First-principles data

In3Ga2Sn2 (space group C2/m), 119Sn Mössbauer spectrum | r2SCAN meta-GGA | Sn isomer shift δ (vs. CaSnO<sub>3</sub> or SnO<sub>2</sub>): 2.49 mm/s | electric quadrupole splitting at the tin nucleus: -0.50 mm/s | EFG V<sub>zz</sub> (Sn): 5.47 ×10²¹ V/m² | Sn-site field-gradient asymmetry parameter: 0.81
FrMoF4 (space group P4/mbm) | r2SCAN+U | energy above the convex hull: 0.0 meV atom⁻¹ | mass per unit volume: 5.82 g cm⁻³ | ΔH<sub>f</sub> (incl. SOC): -2.902 eV per atom
Ga<sub>4</sub>CaO<sub>7</sub> (space group C2/c) | r2SCAN meta-GGA | modulus of rigidity: 36.7 GPa | elastic modulus (E): 99.3 GPa | Poisson's ratio: 0.35 | mass per unit volume: 4.41 g cm⁻³ | bulk modulus under hydrostatic loading: 113 GPa | universal anisotropic index: 1.1
K2Na2F5 (space group C2/m) | r2SCAN meta-GGA | occupation n_3p per K atom: 6.0 | mean energy of the filled potassium 3p states measured from the valence band edge: -9.75 eV | occupation n_2p per F atom: 5.7 | mean energy of the filled fluorine 2p states measured from the valence band edge: -0.97 eV